TaWRu4Pt2 (C2/m, No. 12) / PBEsol / bulk resistivity at room temperature 17 uOhm cm